Simulation summary

MnFeB₄ (#26) by r2SCAN → shear modulus 223 GPa, Young's modulus 540 GPa
rock-salt CdTe (#225) by r²SCAN+rVV10 → formation energy from the elements -0.4 eV atom⁻¹; vs lab value: CdTe (zincblende, F-43m): formation enthalpy = -22.1 kcal/mol, or -0.479 eV/atom
BaOs2Si2 (Fddd), (110) surface by r2SCAN → electron work function 3.9 eV
B2 AgCl by r²SCAN+rVV10 → conduction-band density of states effective mass 0.23 m_e, m*_DOS,h 5.06 m_e, minimum directional electron effective mass 0.23 m_e, heaviest principal electron mass 0.23 m_e, energy separation between the CBM and the opposite-spin conduction band edge 0.00 eV, smallest separation ΔE_min to the next band for near-edge hole states 0.00 eV; vs lab value: AgCl (Fm-3m): electron mass = 0.431 m_e (polaron mass, low temperature, cyclotron resonance)
La2Ta3O8S2 (Pnnm) by r²SCAN, of the electrons alone, at long wavelengths → Δn 0.269, optical index n 2.391
NdLuSc₂O₆ (#11) by r2SCAN (remark: 4f moments left out) → magnetization M 0.0 Bohr magnetons per atom
Bi₂GeO₅ (#36) by r2SCAN → ρ_calc 8.09 g/cm^3, E_hull (compound itself excluded from the hull) 9 meV per atom, cohesive energy E_c 4.36 eV atom⁻¹
Rb₃Cd₇TlIn₃Sb₁₃ (#8) by r²SCAN+rVV10 → shear modulus 20 GPa, Young's modulus 50 GPa
TiWFeCoZnAs₃ (#160), temperature: 300 by Boltzmann equation in PET-MAD, on a structure that the potential relaxed and DFT didn't → average lattice thermal conductivity at room temperature from the Boltzmann transport equation with a machine-learned potential 7.91 W/(m K), BTE-calculated κ_latt in the direction of easiest heat flow at room temperature (ML interatomic potential) 9.54 W/(m K), smallest eigenvalue of κ_lat (ML potential, phonon BTE, T = 300 K) 4.65 W/(m K), lattice thermal conductivity anisotropy ratio κ_max/κ_min at room temperature (BTE, machine-learned potential) 2.05, isotropic average of κ_l at room temperature in the absence of isotopic disorder (MLFF-based Boltzmann transport calculation) 7.99 W/(m K), phonon ⟨Γ/ω⟩ at room temperature (MLIP, BTE) 0.91 %
CsBaYWO₆ (#216), (100) surface by r2SCAN → specific surface energy 0.9 J/m²
Sc2TaC3 (Immm) by r2SCAN → B_0 214 GPa
CsGeSbS₄ (#4) by r²SCAN+rVV10 → B_0 18 GPa